Simulation summary

## amorphous SiO2 with one OH group to six Si (modelled as Si36O75H6), one N2 molecule, at one cell's lowest site, centred 3.23 Å from the nearest atom of the undisturbed glass, closest contact N to O 3.16 Å, at rest
r2SCAN+rVV10 results
remark: the glass is a bond-switching model
q<sub>Bader</sub>(molecule): -0.01 e
bond length of the molecule: 1.112 angstrom
maximum atomic displacement of the glass: 0.05 angstrom
strain energy of the glass network: 0.00 eV

## hydrogenated amorphous silicon carbonitride (SiCN:H) with 39% H (modelled as Si36N22C28H54), one HCl molecule, at one cell's lowest site, centred 2.69 Å from the nearest atom of the undisturbed glass, closest contact H to H 1.48 Å, at rest
r2SCAN+rVV10 results
remark: the glass is a bond-switching model; for the intact gas, which may also react with the glass
q<sub>Bader</sub>(molecule): -0.05 e
bond length of the molecule: 1.314 angstrom
maximum atomic displacement of the glass: 0.36 angstrom
strain energy of the glass network: 0.04 eV

## BPSG with an atomic ratio B:P:Si = 3:2:14 (modeled as Si<sub>28</sub>B<sub>6</sub>P<sub>4</sub>O<sub>75</sub>), one N2 molecule, site of lowest insertion energy in one supercell, nearest atom of the unperturbed glass 3.13 Å from its center, tightest contact N–O 2.96 Å, thermal motion neglected
r2SCAN+rVV10 results
remark: the glass is a bond-switching model
q<sub>Bader</sub>(molecule): 0.00 e
bond length of the molecule: 1.112 angstrom
maximum atomic displacement of the glass: 0.06 angstrom
strain energy of the glass network: 0.00 eV

## Si<sub>4</sub>O<sub>5</sub>N<sub>2</sub> in the amorphous state, one H2 molecule, transition-state structure in a ring of 6 Si, 3 N and 3 O atoms at the bottleneck of a single cell, with a closest contact of 2.31 Å (H–O), centered 2.02 Å from the nearest atom in the unperturbed amorphous network
r2SCAN+rVV10 results
remark: a learned potential made the glass
q<sub>Bader</sub>(molecule): -0.01 e
bond length of the molecule: 0.740 angstrom
maximum atomic displacement of the glass: 0.34 angstrom
strain energy of the glass network: 0.19 eV

## SiO<sub>2</sub> in the amorphous state, one CO molecule, site of lowest insertion energy in one supercell, nearest atom of the unperturbed glass 3.05 Å from its center, tightest contact C–O 2.99 Å, thermal motion neglected
r2SCAN+rVV10 results
remark: a learned potential made the glass
q<sub>Bader</sub>(molecule): -0.01 e
bond length of the molecule: 1.138 angstrom
maximum atomic displacement of the glass: 0.09 angstrom
strain energy of the glass network: 0.01 eV

## amorphous organosilicate dielectric (SiCOH) averaging 0.33 methyl groups per silicon atom (simulated as Si<sub>30</sub>C<sub>10</sub>O<sub>55</sub>H<sub>30</sub>), one H2O molecule, site of lowest insertion energy in one supercell, nearest atom of the unperturbed glass 2.68 Å from its center, tightest contact H–O 2.14 Å, thermal motion neglected
r2SCAN+rVV10 results
remark: the glass is a bond-switching model
q<sub>Bader</sub>(molecule): -0.01 e
greatest distance between bonded atoms of the molecule: 0.970 angstrom
maximum atomic displacement of the glass: 0.16 angstrom
strain energy of the glass network: 0.02 eV

## phosphosilicate glass (P/Si molar ratio 0.125, simulated as Si<sub>32</sub>P<sub>4</sub>O<sub>74</sub>), one H2O molecule, site of lowest insertion energy in one supercell, nearest atom of the unperturbed glass 2.3 Å from its center, tightest contact H–O 2.00 Å, thermal motion neglected
r2SCAN+rVV10 results
remark: the glass is a bond-switching model
q<sub>Bader</sub>(molecule): 0.02 e
greatest distance between bonded atoms of the molecule: 0.987 angstrom
maximum atomic displacement of the glass: 0.42 angstrom
strain energy of the glass network: 1.02 eV

## hydrogenated silicon nitride glass (SiN:H, H atomic fraction 20%) represented by Si<sub>44</sub>N<sub>62</sub>H<sub>26</sub>, one NO molecule, site of lowest insertion energy in one supercell, nearest atom of the unperturbed glass 2.2 Å from its center, tightest contact N–H 2.25 Å, thermal motion neglected
r2SCAN+rVV10 results
remark: the glass is a bond-switching model; the search can miss sites where the gas takes an electron or reacts
q<sub>Bader</sub>(molecule): -0.10 e
fraction of the free-molecule spin retained on the molecule: 0.97
bond length of the molecule: 1.171 angstrom
maximum atomic displacement of the glass: 0.19 angstrom
strain energy of the glass network: 0.05 eV

## amorphous organosilicate dielectric (SiCOH) with a CH<sub>2</sub> bridge fraction of 0.25 (model composition Si<sub>32</sub>C<sub>16</sub>O<sub>48</sub>H<sub>32</sub>), one triplet O2 molecule, at one cell's bottleneck, in a ring of 7 Si, 1 C and 6 O atoms, centred 2.02 Å from the nearest atom of the undisturbed glass, closest contact O to H 2.19 Å, at the transition state
r2SCAN+rVV10 results
remark: the glass is a bond-switching model; the search can miss sites where the gas takes an electron or reacts
q<sub>Bader</sub>(molecule): -0.04 e
fraction of the free-molecule spin retained on the molecule: 0.98
bond length of the molecule: 1.224 angstrom
maximum atomic displacement of the glass: 0.56 angstrom
strain energy of the glass network: 0.42 eV

## hydrogenated amorphous silicon carbon nitride (SiCN:H) with 21 at.% H (model composition Si<sub>46</sub>N<sub>32</sub>C<sub>26</sub>H<sub>28</sub>), one CO2 molecule, transition-state structure in one cell's limiting constriction, whose centre lies 1.41 Å from the nearest atom of the undistorted network, shortest contact 1.91 Å from guest C to host H
r2SCAN+rVV10 results
remark: the glass is a bond-switching model; for the intact gas, which may also react with the glass; the gas reacts beyond the saddle
q<sub>Bader</sub>(molecule): -0.13 e
greatest distance between bonded atoms of the molecule: 1.172 angstrom
maximum atomic displacement of the glass: 1.15 angstrom
strain energy of the glass network: 1.01 eV

## amorphous SiOCN with 11% H (modelled as Si40O40N18C10H14), one CH4 molecule, at one cell's lowest site, centred 2.76 Å from the nearest atom of the undisturbed glass, closest contact H to H 2.24 Å, at rest
r2SCAN+rVV10 results
remark: the glass is a bond-switching model
q<sub>Bader</sub>(molecule): 0.00 e
greatest distance between bonded atoms of the molecule: 1.094 angstrom
maximum atomic displacement of the glass: 0.27 angstrom
strain energy of the glass network: 0.00 eV

## amorphous hydrogenated carbon (a-C:H) containing 36 at.% hydrogen (C<sub>96</sub>H<sub>54</sub> model), one H2O molecule, guest stationary in the most stable position of one cell, its centre 2.59 Å from the nearest atom of the empty glass, nearest guest–host pair H–H at 2.25 Å
r2SCAN+rVV10 results
remark: the glass is a bond-switching model; for the intact gas, which may also react with the glass
q<sub>Bader</sub>(molecule): -0.03 e
greatest distance between bonded atoms of the molecule: 0.975 angstrom
maximum atomic displacement of the glass: 0.03 angstrom
strain energy of the glass network: 0.01 eV

## fluorinated silica glass (SiOF) at 7 at.% F (simulated as Si<sub>36</sub>F<sub>8</sub>O<sub>68</sub>), one HCl molecule, transition-state structure in the ring of 11 Si and 11 O forming one cell's limiting constriction, whose centre lies 1.74 Å from the nearest atom of the undistorted network, shortest contact 1.82 Å from guest H to host O
r2SCAN+rVV10 results
remark: the glass is a bond-switching model
q<sub>Bader</sub>(molecule): 0.01 e
bond length of the molecule: 1.290 angstrom
maximum atomic displacement of the glass: 1.01 angstrom
strain energy of the glass network: 0.68 eV

## HfSiO<sub>4</sub> in the amorphous state, one N2 molecule, transition-state structure in a ring of 2 Hf, 6 Si and 8 O atoms at the bottleneck of a single cell, with a closest contact of 2.46 Å (N–O), centered 1.5 Å from the nearest atom in the unperturbed amorphous network
r2SCAN+rVV10 results
remark: a learned potential made the glass; bonds of the glass change
q<sub>Bader</sub>(molecule): -0.03 e
bond length of the molecule: 1.113 angstrom
maximum atomic displacement of the glass: 1.26 angstrom
strain energy of the glass network: 0.61 eV
strain energy still stored in the matrix after removal of the gas species: 0.26 eV

## amorphous GeS2, one H2 molecule, at one cell's bottleneck, in a ring of 9 Ge and 9 S atoms, centred 2.64 Å from the nearest atom of the undisturbed glass, closest contact H to S 2.81 Å, at the transition state
r2SCAN+rVV10 results
remark: a learned potential made the glass; one of the path's saddles is unconfirmed, so the barrier may be too low
q<sub>Bader</sub>(molecule): -0.01 e
bond length of the molecule: 0.742 angstrom
maximum atomic displacement of the glass: 0.27 angstrom
strain energy of the glass network: 0.06 eV

## Ta<sub>2</sub>O<sub>5</sub> in the amorphous state, one H2O molecule, site of lowest insertion energy in one supercell, nearest atom of the unperturbed glass 2.19 Å from its center, tightest contact H–O 2.04 Å, thermal motion neglected
r2SCAN+rVV10 results
remark: a learned potential made the glass; for the intact gas, which may also react with the glass
q<sub>Bader</sub>(molecule): 0.05 e
greatest distance between bonded atoms of the molecule: 0.982 angstrom
maximum atomic displacement of the glass: 0.44 angstrom
strain energy of the glass network: 0.62 eV

## InGaZnO<sub>4</sub> in the amorphous state, one H2 molecule, site of lowest insertion energy in one supercell, nearest atom of the unperturbed glass 2.04 Å from its center, tightest contact H–O 1.99 Å, thermal motion neglected
r2SCAN+rVV10 results
remark: a learned potential made the glass; bonds of the glass change; for the intact gas, which may also react with the glass
q<sub>Bader</sub>(molecule): 0.00 e
bond length of the molecule: 0.766 angstrom
maximum atomic displacement of the glass: 0.76 angstrom
strain energy of the glass network: 0.11 eV

## methyl-terminated OSG (SiCOH) with Me/Si = 1.0 (Si<sub>22</sub>C<sub>22</sub>O<sub>33</sub>H<sub>66</sub> cell), one HCl molecule, at the transition state in the bottleneck of one cell, centered 1.66 Å from the nearest atom of the unperturbed glass, shortest contact H···H 1.85 Å
r2SCAN+rVV10 results
remark: the glass is a bond-switching model; a lower path may be missing
q<sub>Bader</sub>(molecule): 0.00 e
bond length of the molecule: 1.281 angstrom
maximum atomic displacement of the glass: 1.35 angstrom
strain energy of the glass network: 0.25 eV

## ZrO<sub>2</sub> in the amorphous state, one H2O molecule, site of lowest insertion energy in one supercell, nearest atom of the unperturbed glass 2.34 Å from its center, tightest contact H–O 1.57 Å, thermal motion neglected
r2SCAN+rVV10 results
remark: a learned potential made the glass; for the intact gas, which may also react with the glass
q<sub>Bader</sub>(molecule): -0.01 e
greatest distance between bonded atoms of the molecule: 1.024 angstrom
maximum atomic displacement of the glass: 0.22 angstrom
strain energy of the glass network: 0.44 eV

## a-SiC:H with 42 at.% H (modeled as Si<sub>40</sub>C<sub>44</sub>H<sub>60</sub>), one triplet O2 molecule, transition-state geometry, bottleneck of one supercell, Si9C9 ring, centered 1.55 Å from the nearest atom of the pristine host, shortest guest–host distance 1.79 Å for O···H
r2SCAN+rVV10 results
remark: the glass is a bond-switching model; the search can miss sites where the gas takes an electron or reacts
q<sub>Bader</sub>(molecule): -0.17 e
fraction of the free-molecule spin retained on the molecule: 0.91
bond length of the molecule: 1.238 angstrom
maximum atomic displacement of the glass: 1.04 angstrom
strain energy of the glass network: 0.92 eV

## Si<sub>2</sub>N<sub>2</sub>O in the amorphous state, one triplet O2 molecule, guest stationary in the most stable position of one cell, its centre 2.58 Å from the nearest atom of the empty glass, nearest guest–host pair O–O at 2.54 Å
r2SCAN+rVV10 results
remark: a learned potential made the glass; the search can miss sites where the gas takes an electron or reacts
q<sub>Bader</sub>(molecule): -0.04 e
fraction of the free-molecule spin retained on the molecule: 0.99
bond length of the molecule: 1.227 angstrom
maximum atomic displacement of the glass: 0.10 angstrom
strain energy of the glass network: 0.04 eV

## amorphous SiO_x (x = 1.75) in a supercell of composition Si<sub>40</sub>O<sub>70</sub>, one H2 molecule, site of lowest insertion energy in one supercell, nearest atom of the unperturbed glass 3.08 Å from its center, tightest contact H–O 2.73 Å, thermal motion neglected
r2SCAN+rVV10 results
remark: the glass is a bond-switching model
q<sub>Bader</sub>(molecule): 0.00 e
bond length of the molecule: 0.746 angstrom
maximum atomic displacement of the glass: 0.07 angstrom
strain energy of the glass network: 0.00 eV

## amorphous silicon oxycarbide with 9% C and no H (modelled as Si42C10O64), one NH3 molecule, at one cell's lowest site, centred 2.38 Å from the nearest atom of the undisturbed glass, closest contact N to Si 1.97 Å, at rest
r2SCAN+rVV10 results
remark: the glass is a bond-switching model; for the intact gas, which may also react with the glass
q<sub>Bader</sub>(molecule): 0.08 e
greatest distance between bonded atoms of the molecule: 1.026 angstrom
maximum atomic displacement of the glass: 0.35 angstrom
strain energy of the glass network: 1.16 eV

## amorphous SiO_x (x = 1.5) in a supercell of composition Si<sub>44</sub>O<sub>66</sub>, one H2 molecule, site of lowest insertion energy in one supercell, nearest atom of the unperturbed glass 2.94 Å from its center, tightest contact H–O 2.70 Å, thermal motion neglected
r2SCAN+rVV10 results
remark: the glass is a bond-switching model
q<sub>Bader</sub>(molecule): 0.01 e
bond length of the molecule: 0.747 angstrom
maximum atomic displacement of the glass: 0.05 angstrom
strain energy of the glass network: 0.00 eV